## tetragonal ordered Hf1.5Zr0.25Ti0.25Pd (space group I4mm)
SCAN results
calculated VBM–CBM gap: 0.00 eV

## Cs2Rb2OI2 (space group I4/mmm)
DFT (PBEsol) results
calculated VBM–CBM gap: 1.28 eV

## orthorhombic Lu2Sc2S3O4 (space group Amm2)
B1WC results
remark: doubtful: it includes the strain energy of another functional's geometry
ΔE_mix vs. Amm2 Lu4S3O4 and Amm2 Sc4S3O4: -2.472 meV per atom

## monoclinic Sr2P2O2S3 (space group C2/m)
MACE-MPA-0 (machine-learned potential) results
mean atomic volume: 20.3 Å³/atom

## orthorhombic ordered W0.75Mo0.25Ta2 (space group Immm)
r2SCAN+SOC results
density of states N(E) averaged over approximately E_F ± 0.4 eV: 0.940 states/eV per atom

## MgHg2S3 (space group Cc), +3.6% uniaxial strain along [010], other dimensions held
MACE-MPA-0 (machine-learned potential) results
E_strain: 7.923 meV per atom
σ_uniaxial (tensile > 0): 2.681 GPa

## ZrGaAl2 (space group I4/mmm)
DFT (PBEsol) results
direction-averaged resistivity scaling figure of merit (ρ_0λ): 15.63 10⁻¹⁶ Ω m²
in-plane ρ_0 × λ (⊥ c): 14.90 10⁻¹⁶ Ω m²
ρλ figure of merit for c-axis transport: 17.34 10⁻¹⁶ Ω m²
VRH Poisson's ratio: 0.197
longitudinal wave speed c_L in a polycrystal: 6.545 km/s
transverse sound velocity v_t of the polycrystalline aggregate: 4.021 km/s

## Zr6NiInGa (space group P-6)
PET-OMat-S (machine-learned potential) results
Hill-averaged shear modulus G_H: 43.40 GPa
modulus of elasticity (Hill average): 113.5 GPa
maximum phonon frequency at Γ (simulation cell): 206.8 cm^-1
ΔE_mix vs. P-62m Zr6NiIn2 and P-62m Zr6NiGa2: -2.091 meV per atom
VRH Poisson's ratio: 0.308
longitudinal wave speed c_L in a polycrystal: 4.722 km/s

## Hf3Te2 (space group I4/mmm), +4.5% uniaxial strain along [100]
rVV10 results
density of states N(E) averaged over approximately E_F ± 0.2 eV: 0.546 states/eV per atom
E_strain: 14.18 meV per atom
σ_uniaxial (tensile > 0): 4.121 GPa

## orthorhombic TiW2C2 (space group Immm), on the lattice of TiV2C2
r2SCAN+D3(BJ) results
density of states N(E) averaged over approximately E_F ± 0.2 eV: 0.509 states/eV per atom
polarization-averaged intraband plasma energy: 5.208 eV
direction-averaged resistivity scaling figure of merit (ρ_0λ): 9.296 10⁻¹⁶ Ω m²

## cubic MnAl (space group Pm-3m)
WC results
magnetic moment: 0.99 μB per atom

## tetragonal ordered MgS0.5Se0.5 (space group P-4m2), +1% biaxial strain in the (100) plane
DFT (PBEsol) results
mean atomic volume: 24.5 Å³/atom